Simulation summary

Calculations on the aqueous cleavage of the Hf-O bond of HfF3-OHf(OH)3 (a cluster model of HfO2) by H2O2 (keeping its O-O bond) (3 further explicit waters, etchant at 1 mol/L, a path on which the metal first binds the new group) with r2SCAN-D4/SMD//B3LYP-D4 (remark: this method missed its lab check; includes the metal's uptake of water; the metal may hold too few waters; forms with a further bridge, which can be much lower, were left out) yield a relative Gibbs energy of TS4 (Hf-O bond breaking, 25 °C, separated reactants set to zero) of -87.2 kJ mol⁻¹ and a Gibbs free energy of the product complex relative to the separated reactants at 25 °C of -112.0 kJ mol⁻¹.
With LC-ωPBE-D3(BJ)/SMD//B3LYP-D4, we obtain for Si–N bond cleavage in Si(NH2)2(OH)-NHSiH3 (silicon nitride cluster model) via acid hydrolysis with aqueous H3O⁺ (with 2 extra explicit water molecules and 1 M etchant, via an associative route) (remark: this method missed its lab check) a ΔG‡ of TS4 measured from the separated reactants at 25 °C (step with 2 H transfers) of -26.6 kJ mol⁻¹, a ΔG_IM4 relative to the sum of the isolated reactants (adduct, T = 25 °C) of -92.2 kJ mol⁻¹, a free energy of TS5 (Si-N bond breaking) at 25 °C with respect to the separated reactants of -69.6 kJ mol⁻¹ and a Gibbs free energy of the product complex relative to the separated reactants at 25 °C of -123.8 kJ mol⁻¹.